{"formula": "amorphous Si₂N₂O substrate exposing 1.7 NH₂, 3.4 OH and 3.4 NH sites per square nanometer", "case": "reaction O-H* + B2H6 → O-BH2* + BH3* + H2 (with further changes of bonds), slab cell with a surface area of 1.18 nm²", "xc": "r²SCAN+rVV10", "remark": "not checked against measurements; its edge-sharing tetrahedra may be unusually reactive; one patch of a glass that a learned potential made; other bonds change too; the gaseous product is hardly bound there; the slab has a lower form", "ΔE_rxn (separated reactants → adsorbed products) [eV]": -0.19}
{"formula": "bcc W(110) roughened by a half-monolayer strip of its own atoms between two straight steps", "case": "step-to-step spacing L ≈ 12.9 Å, 71 Å² periodic surface cell", "xc": "r²SCAN", "remark": "not checked against measurements", "fraction of reflected electrons with conserved in-plane wavevector": 0.47, "R_inter (fraction of electrons reflected into another band)": 0.16}